formula	space group	system	method	isotropic ¹⁷O hyperfine constant A_iso [MHz]	anisotropic ¹⁷O hyperfine coupling constant b (A∥ = a + 2b) [MHz]	¹⁷O quadrupole coupling constant [MHz]	N↑ − N↓ in the atom's Voronoi cell [electrons]
monoclinic HfO2	P21/c	Y on Hf's site next to interstitial H, charge +1, spin 1/2, about C1 symmetry, nucleus: O with 3 Hf at 2.04 to 2.16 Å, 2.71 Å from the atom with the most spin	PBEsol on HSE06 geometries	-7.71	-16.1	-1.48	0.103